Computed values

Pt2Cu3 [P4/mmm] was studied in PET-OMat-S (machine-learned potential), where its c$_{44}$ equals 88.42 GPa and its ν (Hill average) equals 0.358.